Calculated properties

Crystal & Symmetry & System & Theory & Remark & Result \\
\hline
Nb1 Si2 & P6222 & freestanding (0001) thin film (t = 0.22 nm), 1 monolayer, 300 K, transport along [11-20] & r2SCAN & not checked against measurements; magnetic here, unlike the bulk, perhaps spuriously; another spin state competes & width-normalised Sharvin conductance GSh/W 4.56 G₀/nm; G_ballistic/A 1.61 ×10¹⁵ S/m²; bulk-normalized ballistic conductance per area 4.50; σ/σ_bulk (same constant τ) 7.60; percentage of ballistic conductance carried by majority-spin electrons 38 % \\
Mo1 Si2 & I4/mmm & freestanding (001) thin film (t = 0.78 nm), atomic layers: 6, termination: Si on Mo (both faces), unrelaxed first interlayer spacing: 1.29 Å, temperature: 300 K, current direction: [110] & r2SCAN & not checked against measurements; very sensitive to the Fermi level & ballistic electrical conductance per unit width with a rigid -0.2 eV shift of the Fermi level 7.82 G₀/nm; ballistic electrical conductance per unit width with a rigid -0.1 eV shift of the Fermi level 4.74 G₀/nm; ballistic electrical conductance per unit width with a rigid +0.1 eV shift of the Fermi level 3.88 G₀/nm; ballistic electrical conductance per unit width with a rigid +0.2 eV shift of the Fermi level 5.14 G₀/nm \\
N1 Ta1 & P-6m2 & freestanding (0001) thin film (t = 0.72 nm), 5 atomic layers, Ta-terminated on both sides, ordered Cl adlayer of 6.7 atoms/nm² on the top surface, T = 300 K, transport along [1-100] & RPBE on rescaled r2SCAN geometries & not checked against measurements; a slightly lower magnetic state may exist; the adsorbed atoms are so close that they probably repel and overlap & width-normalised Sharvin conductance GSh/W 4.57 G₀/nm; G_ballistic/A 0.487 ×10¹⁵ S/m²; bulk-normalized ballistic conductance per area 11.8; σ/σ_bulk (same constant τ) 9.57 \\
Co1 Si2 & Fm-3m & freestanding (111) thin film (t = 1.23 nm), 12 atomic layers, Si termination top and bottom, bulk-truncated d12(Si–Co) = 0.77 Å, ordered H adatoms (8.2 nm⁻²) on the top face only, 300 K, I ∥ [1-21] & RPBE on rescaled r2SCAN geometries & not checked against measurements & width-normalised Sharvin conductance GSh/W 11.2 G₀/nm; G_ballistic/A 0.699 ×10¹⁵ S/m²; bulk-normalized ballistic conductance per area 0.876; σ/σ_bulk (same constant τ) 0.673; fraction of the adsorbate-free film's ballistic conductance along the same lattice direction 0.841 \\
Al & Fm-3m & freestanding (111) thin film (t = 0.69 nm), 3 layers of atoms, upper face decorated with ordered nitrogen adatoms (7.3 nm⁻²), J ∥ [10-1], T = 300 K & r2SCAN & not checked against measurements & width-normalised Sharvin conductance GSh/W 7.06 G₀/nm; G_ballistic/A 0.792 ×10¹⁵ S/m²; bulk-normalized ballistic conductance per area 0.576; σ/σ_bulk (same constant τ) 0.374; fraction of the adsorbate-free film's ballistic conductance along the same lattice direction 0.662 \\
Ru & P63/mmc & freestanding (0001) thin film (t = 1.07 nm), 5 layers of atoms, upper face decorated with ordered hydrogen adatoms (7.9 nm⁻²), J ∥ [1-100], T = 300 K & PBEsol on rescaled r2SCAN geometries & not checked against measurements & width-normalised Sharvin conductance GSh/W 22.6 G₀/nm; G_ballistic/A 1.65 ×10¹⁵ S/m²; bulk-normalized ballistic conductance per area 1.16; σ/σ_bulk (same constant τ) 0.854; fraction of the adsorbate-free film's ballistic conductance along the same lattice direction 0.925 \\
Si2 W1 & I4/mmm & freestanding (110) thin film (t = 0.68 nm), 3 layers of atoms, upper face decorated with ordered hydrogen adatoms (5.6 nm⁻²), J ∥ [1-1-1], T = 300 K & r2SCAN & not checked against measurements & ballistic electrical conductance per unit width with a rigid -0.2 eV shift of the Fermi level 6.61 G₀/nm; ballistic electrical conductance per unit width with a rigid -0.1 eV shift of the Fermi level 6.59 G₀/nm; ballistic electrical conductance per unit width with a rigid +0.1 eV shift of the Fermi level 4.00 G₀/nm; ballistic electrical conductance per unit width with a rigid +0.2 eV shift of the Fermi level 3.66 G₀/nm \\
Os & P63/mmc & freestanding (11-20) thin film (t = 0.69 nm), 5 atomic layers thick, [1-100] transport direction, T = 300 K & r2SCAN & not checked against measurements & width-normalised Sharvin conductance GSh/W 8.55 G₀/nm; G_ballistic/A 0.967 ×10¹⁵ S/m²; bulk-normalized ballistic conductance per area 0.861; σ/σ_bulk (same constant τ) 0.341 \\
Mo1 P1 & P-6m2 & freestanding (10-10) thin film (t = 3.08 nm), asymmetric slab of 22 atomic layers, P-terminated top surface, T = 300 K, transport along [1-210] & PBEsol + non-self-consistent spin-orbit coupling on rescaled r2SCAN geometries & not checked against measurements & width-normalised Sharvin conductance GSh/W 21.4 G₀/nm; G_ballistic/A 0.543 ×10¹⁵ S/m²; bulk-normalized ballistic conductance per area 0.865; σ/σ_bulk (same constant τ) 0.704 \\
Ir1 Si1 & Pnma & freestanding (100) thin film (t = 1.11 nm), atomic layers: 12, termination: Si on Ir (both faces), unrelaxed first interlayer spacing: 1.00 Å, temperature: 300 K, current direction: [010] & RPBE on rescaled r2SCAN geometries & not checked against measurements & width-normalised Sharvin conductance GSh/W 8.58 G₀/nm; G_ballistic/A 0.593 ×10¹⁵ S/m²; bulk-normalized ballistic conductance per area 0.878; σ/σ_bulk (same constant τ) 0.637 \\
Au & Fm-3m & freestanding (110) thin film (t = 0.73 nm), 5 atomic layers thick, [001] transport direction, T = 300 K & PBEsol + non-self-consistent spin-orbit coupling on rescaled r2SCAN geometries & not checked against measurements & ballistic electrical conductance per unit width with a rigid -0.2 eV shift of the Fermi level 6.12 G₀/nm; ballistic electrical conductance per unit width with a rigid -0.1 eV shift of the Fermi level 6.39 G₀/nm; ballistic electrical conductance per unit width with a rigid +0.1 eV shift of the Fermi level 6.49 G₀/nm; ballistic electrical conductance per unit width with a rigid +0.2 eV shift of the Fermi level 6.54 G₀/nm \\
Rh & Fm-3m & free-standing 0.66 nm thick (111) film, 3 atomic layers, with 8 H atoms/nm² adsorbed in an ordered layer on the top face, 300 K, current along [1-21] & PBEsol on rescaled r2SCAN geometries & not checked against measurements; functionals differ widely on its moments & width-normalised Sharvin conductance GSh/W 15.5 G₀/nm; G_ballistic/A 1.84 ×10¹⁵ S/m²; bulk-normalized ballistic conductance per area 0.792; σ/σ_bulk (same constant τ) 0.513; fraction of the adsorbate-free film's ballistic conductance along the same lattice direction 0.893 \\
Nb & Im-3m & freestanding (111) thin film (t = 1.15 nm), 12 atomic layers thick, [1-21] transport direction, T = 300 K & r2SCAN & not checked against measurements; magnetic here, unlike the bulk, perhaps spuriously; functionals differ widely on its moments & ballistic electrical conductance per unit width with a rigid -0.2 eV shift of the Fermi level 10.6 G₀/nm; ballistic electrical conductance per unit width with a rigid -0.1 eV shift of the Fermi level 5.86 G₀/nm; ballistic electrical conductance per unit width with a rigid +0.1 eV shift of the Fermi level 6.08 G₀/nm; ballistic electrical conductance per unit width with a rigid +0.2 eV shift of the Fermi level 6.86 G₀/nm \\
Ni1 Si1 & Pnma & freestanding (100) thin film (t = 1.28 nm), atomic layers: 20, termination: Si on Ni (both faces), unrelaxed first interlayer spacing: 0.87 Å, temperature: 300 K, current direction: [001] & RPBE on rescaled r2SCAN geometries & not checked against measurements & ballistic electrical conductance per unit width with a rigid -0.2 eV shift of the Fermi level 6.42 G₀/nm; ballistic electrical conductance per unit width with a rigid -0.1 eV shift of the Fermi level 6.00 G₀/nm; ballistic electrical conductance per unit width with a rigid +0.1 eV shift of the Fermi level 5.38 G₀/nm; ballistic electrical conductance per unit width with a rigid +0.2 eV shift of the Fermi level 5.52 G₀/nm \\
Al1 Ir1 & Pm-3m & freestanding (110) thin film (t = 0.64 nm), 3 layers of atoms, upper face decorated with ordered oxygen adatoms (7.9 nm⁻²), J ∥ [001], T = 300 K & PBEsol on rescaled r2SCAN geometries & not checked against measurements & width-normalised Sharvin conductance GSh/W 7.31 G₀/nm; G_ballistic/A 0.893 ×10¹⁵ S/m²; bulk-normalized ballistic conductance per area 2.61; σ/σ_bulk (same constant τ) 2.15; fraction of the adsorbate-free film's ballistic conductance along the same lattice direction 0.826 \\
As1 Nb1 & I41md & freestanding (001) thin film (t = 0.59 nm), thickness: 4 atomic layers, termination: asymmetric (Nb on top), top-side adsorbate: ordered N at 8.3 atoms/nm², temperature: 300 K, transport axis: in-plane <100> with the higher conductance & PBEsol on rescaled r2SCAN geometries & not checked against measurements & ballistic electrical conductance per unit width with a rigid -0.2 eV shift of the Fermi level 6.25 G₀/nm; ballistic electrical conductance per unit width with a rigid -0.1 eV shift of the Fermi level 6.98 G₀/nm; ballistic electrical conductance per unit width with a rigid +0.1 eV shift of the Fermi level 4.85 G₀/nm; ballistic electrical conductance per unit width with a rigid +0.2 eV shift of the Fermi level 3.91 G₀/nm \\
CuAl2 & I4/mcm & free-standing 0.8 nm thick (100) film, 8 atomic layers, both faces Al-terminated and cut 1.09 Å above the next Al layer, with 3.5 F atoms/nm² adsorbed in an ordered layer on the top face, 300 K, current along [010] & PBEsol on rescaled r2SCAN geometries & not checked against measurements & ballistic electrical conductance per unit width with a rigid -0.2 eV shift of the Fermi level 7.80 G₀/nm; ballistic electrical conductance per unit width with a rigid -0.1 eV shift of the Fermi level 7.90 G₀/nm; ballistic electrical conductance per unit width with a rigid +0.1 eV shift of the Fermi level 8.30 G₀/nm; ballistic electrical conductance per unit width with a rigid +0.2 eV shift of the Fermi level 7.95 G₀/nm \\
Cu & Fm-3m & freestanding (111) thin film (t = 0.41 nm), 2 atomic layers thick, [10-1] transport direction, T = 300 K & RPBE on rescaled r2SCAN geometries & not checked against measurements & width-normalised Sharvin conductance GSh/W 6.74 G₀/nm; G_ballistic/A 1.23 ×10¹⁵ S/m²; bulk-normalized ballistic conductance per area 1.10; σ/σ_bulk (same constant τ) 1.08 \\
Co & Fm-3m & freestanding (111) thin film (t = 0.4 nm), 2 atomic layers thick, [10-1] transport direction, T = 300 K & RPBE on rescaled PBEsol geometries & not checked against measurements & width-normalised Sharvin conductance GSh/W 6.42 G₀/nm; G_ballistic/A 1.21 ×10¹⁵ S/m²; bulk-normalized ballistic conductance per area 0.761; σ/σ_bulk (same constant τ) 0.850; percentage of ballistic conductance carried by majority-spin electrons 46 % \\
Ta & Im-3m & freestanding (110) thin film (t = 0.7 nm), 3 atomic layers thick, [001] transport direction, T = 300 K & r2SCAN & not checked against measurements & ballistic electrical conductance per unit width with a rigid -0.2 eV shift of the Fermi level 15.3 G₀/nm; ballistic electrical conductance per unit width with a rigid -0.1 eV shift of the Fermi level 15.7 G₀/nm; ballistic electrical conductance per unit width with a rigid +0.1 eV shift of the Fermi level 16.7 G₀/nm; ballistic electrical conductance per unit width with a rigid +0.2 eV shift of the Fermi level 15.6 G₀/nm \\
WC & P-6m2 & free-standing 0.99 nm thick (0001) film, 7 atomic layers, both faces W-terminated, 300 K, current along [1-100] & RPBE on rescaled r2SCAN geometries & not checked against measurements & ballistic electrical conductance per unit width with a rigid -0.2 eV shift of the Fermi level 6.88 G₀/nm; ballistic electrical conductance per unit width with a rigid -0.1 eV shift of the Fermi level 6.69 G₀/nm; ballistic electrical conductance per unit width with a rigid +0.1 eV shift of the Fermi level 5.72 G₀/nm; ballistic electrical conductance per unit width with a rigid +0.2 eV shift of the Fermi level 5.09 G₀/nm \\
NiAl & Pm-3m & free-standing 0.61 nm thick (110) film, 3 atomic layers, with 8.6 H atoms/nm² adsorbed in an ordered layer on the top face, 300 K, current along [001] & PBEsol on rescaled r2SCAN geometries & not checked against measurements & ballistic electrical conductance per unit width with a rigid -0.2 eV shift of the Fermi level 8.81 G₀/nm; ballistic electrical conductance per unit width with a rigid -0.1 eV shift of the Fermi level 8.36 G₀/nm; ballistic electrical conductance per unit width with a rigid +0.1 eV shift of the Fermi level 6.97 G₀/nm; ballistic electrical conductance per unit width with a rigid +0.2 eV shift of the Fermi level 6.70 G₀/nm \\
RuAl & Pm-3m & free-standing 2.95 nm thick (110) film, 14 atomic layers, with 7.9 H atoms/nm² adsorbed in an ordered layer on the top face, 300 K, current along [1-10] & RPBE on rescaled r2SCAN geometries & not checked against measurements; a slightly lower magnetic state may exist & ballistic electrical conductance per unit width with a rigid -0.2 eV shift of the Fermi level 36.4 G₀/nm; ballistic electrical conductance per unit width with a rigid -0.1 eV shift of the Fermi level 34.4 G₀/nm; ballistic electrical conductance per unit width with a rigid +0.1 eV shift of the Fermi level 29.5 G₀/nm; ballistic electrical conductance per unit width with a rigid +0.2 eV shift of the Fermi level 26.2 G₀/nm \\
Pd2 Si1 & P-62m & freestanding (11-20) thin film (t = 0.32 nm), thickness: 5 atomic layers, non-equivalent faces, top termination: Pd, cut 0.44 Å above the next Pd layer, T = 300 K, J ∥ [1-100] & PBEsol + non-self-consistent spin-orbit coupling on rescaled r2SCAN geometries & not checked against measurements & ballistic electrical conductance per unit width with a rigid -0.2 eV shift of the Fermi level 1.58 G₀/nm; ballistic electrical conductance per unit width with a rigid -0.1 eV shift of the Fermi level 1.49 G₀/nm; ballistic electrical conductance per unit width with a rigid +0.1 eV shift of the Fermi level 2.26 G₀/nm; ballistic electrical conductance per unit width with a rigid +0.2 eV shift of the Fermi level 2.59 G₀/nm \\